DFT results

compound  symmetry  method  incompressibility [GPa]
TiBaF$_6$  R$\bar{3}$m  r2SCAN  59